Calculated properties

BaRu2O6 in P63/mmc; DFT (r2SCAN); maximum magnetic moment on an individual atom 1.12 μ_B; saturation magnetisation μ_0M_s 0.00 T; magnetic energy difference ΔE = E<sub>other</sub> − E<sub>FM</sub> (lowest-energy other order) -186 meV per magnetic atom